Computed values

Task: estimate the GGA-PBEsol result for zirconium manganese oxide (Zr$_3$MnO) (space group No. 221) (uniaxially strained by -2% along [110]) (remark: without LO-TO splitting).
Answer: highest optical phonon frequency at Γ 577 cm⁻¹

Task: estimate the GGA-PBEsol result for BeMgCd$_4$Se$_5$Te (space group No. 8) (remark: without LO-TO splitting).
Answer: highest optical phonon frequency at Γ 471 cm⁻¹

Q: What does PET-OMat-S (machine-learned potential) give for Cu$_3$Mn intermetallic (space group No. 166) (remark: not the ground state; without LO-TO splitting)?
A: The highest optical phonon frequency at Γ is 272 cm⁻¹.

Q: What does r²SCAN give for Nb$_{10}$CoRh intermetallic (space group No. 12) ((100) biaxial strain, ε = -1.5%) (remark: without LO-TO splitting)?
A: The highest optical phonon frequency at Γ is 254 cm⁻¹.

Task: estimate the GGA-PBEsol result for TaVGa intermetallic (space group No. 74) ((100) biaxial strain, ε = +0.5%) (remark: without LO-TO splitting).
Answer: highest optical phonon frequency at Γ 402 cm⁻¹

Task: estimate the GGA-PBEsol result for Mo$_5$Al intermetallic (space group No. 65) (remark: without LO-TO splitting).
Answer: highest optical phonon frequency at Γ 361 cm⁻¹

Q: What does r²SCAN give for scandium thallium indium sulfide (Sc$_3$Tl$_2$InS$_6$) (space group No. 12) (remark: without LO-TO splitting)?
A: The highest optical phonon frequency at Γ is 312 cm⁻¹.

Task: estimate the GGA-PBEsol result for zinc manganese phosphide (ZnMnP) (space group No. 129) (remark: doubtful: it relaxed to a cell whose proportions differ from the given one's by over 8%; without LO-TO splitting).
Answer: highest optical phonon frequency at Γ 407 cm⁻¹

Task: estimate the GGA-PBEsol result for LaY$_3$ intermetallic (space group No. 187) (remark: without LO-TO splitting).
Answer: highest optical phonon frequency at Γ 133 cm⁻¹

Q: What does GGA-PBEsol give for TiNbCu$_6$ intermetallic (space group No. 123) (remark: without LO-TO splitting)?
A: The highest optical phonon frequency at Γ is 270 cm⁻¹.

Task: estimate the HSE result for MoSi2-type AlAu$_2$ ((001) biaxial strain, ε = -1%) (remark: without LO-TO splitting).
Answer: highest optical phonon frequency at Γ 203 cm⁻¹

Q: What does GGA-PBEsol give for calcium ruthenium phosphide (CaRu$_2$P$_2$) (space group No. 139) (same cell size and shape as YbRu$_2$P$_2$) (remark: without LO-TO splitting)?
A: The highest optical phonon frequency at Γ is 419 cm⁻¹.